Calculated properties

monoclinic hafnium dioxide in #14, nearest-neighbor La<sub>Hf</sub>–H<sub>i</sub> pair, N↑ − N↓ equivalent to 2 μB at q = +2 and 1 μB at q = +1 / HSE (remark: the same atoms are lower as another defect) / ΔQ (+2/+1): 3.33 amu^½ Å / ΔR<sub>max</sub> between charge states +2 and +1: 0.15 angstrom
wurtzite gallium(III) nitride in #186, Sb<sub>Ga</sub>, N↑ − N↓ equivalent to 1 μB at q = +1 and 0 μB at q = 0 / HISS / ΔQ (+1/0): 4.25 amu^½ Å / ΔR<sub>max</sub> between charge states +1 and 0: 0.70 angstrom
diamond cubic elemental silicon in #227, nearest-neighbor Au<sub>Si</sub>–F<sub>i</sub> pair, N↑ − N↓ equivalent to 2 μB at q = 0 and 1 μB at q = -1 / DD-r2SCAN (remark: it has rearranged away from the named sites; the spin is unsure) / ΔQ (0/-1): 7.63 amu^½ Å / ΔR<sub>max</sub> between charge states 0 and -1: 0.85 angstrom
4H-SiC in P63mc, P on C's site next to a vacancy of Si, on the hexagonal site of Si and the quasi-cubic site of C, net spin 0 μB at charge -1 and 1 μB at charge -2, in a metastable form at charge -2 / HISS (remark: the same atoms are lower as another defect) / ΔQ (-1/-2): 3.35 amu^½ Å / ΔR<sub>max</sub> between charge states -1 and -2: 0.46 angstrom
β-trisilicon tetranitride in #176, Rh<sub>Si</sub>, N↑ − N↓ equivalent to 1 μB at q = 0 and 2 μB at q = -1 / HISS / ΔQ (0/-1): 1.41 amu^½ Å / ΔR<sub>max</sub> between charge states 0 and -1: 0.15 angstrom
α-quartz silicon dioxide in #154, Au<sub>i</sub>, net magnetization 1 μB (q = 0), 0 μB (q = -1), metastable geometry for q = 0 / HSE (remark: one charge is never the lowest (negative U)) / ΔQ (0/-1): 2.98 amu^½ Å / ΔR<sub>max</sub> between charge states 0 and -1: 0.24 angstrom
InGaZnO4 in P2/m, Hf on In's site next to a vacancy of O, with its cations ordered, on the In site with 6 O neighbours at a mean 2.19 Å and the O site with 3 In + 1 Zn neighbours at a mean 2.12 Å, net spin 1 μB at charge +2 and 0 μB at charge +1, in a metastable form at charge +2 / HSE (remark: one charge is never the lowest (negative U); the pair isn't bound at some charges) / ΔQ (+2/+1): 5.94 amu^½ Å / ΔR<sub>max</sub> between charge states +2 and +1: 0.61 angstrom
near-interface O vacancy in SiO<sub>2</sub>/Si(110), 5.5 Å from interface 2 in a-SiO<sub>2</sub>, coordinated by 2 Si / HSE (remark: one site in one model; one charge is only metastable; not converged with the cell's size; this method missed its lab check; includes rebonding) / ΔQ (+2/0): 15.1 amu^½ Å
zinc blende SiGe, nearest-neighbor B<sub>Ge</sub>–V<sub>Si</sub> pair, chemically ordered alloy, total spin moment of 1 μ_B in the 0 charge state and 2 μ_B in the -1 charge state / r²SCAN (remark: the spin is unsure) / ΔQ (0/-1): 2.34 amu^½ Å / ΔR<sub>max</sub> between charge states 0 and -1: 0.15 angstrom
α-aluminium oxide in #167, Cr<sub>Al</sub>, N↑ − N↓ equivalent to 3 μB at q = 0 and 4 μB at q = -1 / DD-r2SCAN / ΔQ (0/-1): 1.68 amu^½ Å / ΔR<sub>max</sub> between charge states 0 and -1: 0.16 angstrom